DFT results

Q: What does PBEsol give for wurtzite-type ZnS with cadmium substituted on 25% of the cation sites (zero stress, single Zn36Cd12S48 SQS, monodomain state) (remark: not checked against measurements)?
A: The d33 is 3.3 pm/V, the d31 is -2.0 pm/V, the d15 is -5.2 pm/V and the d33,f with in-plane substrate clamping, along c is 1.92 pm/V.